Q: What does DFT (r2SCAN) give for Br2 Cl1 H1 Rb4 (space group P2/m, monoclinic) (remark: doubtful)?
A: The CBM effective mass is 1.36 m_0.

Task: estimate the HSEsol result for chromium disulfide (CrS₂) (space group Pa3̄, cubic).
Answer: maximum spin magnetic moment on a single atom 2.945 μB